compound & space group & method & formation enthalpy [eV per atom] \\
\hline
MnRuPtAl & F-43m & mBEEF & -0.78 \\